DFT results

monoclinic Ba₂VO₃F₃ in Cm, #8; DFT-PBEsol; total magnetic moment per atom: 0.0 Bohr magnetons per atom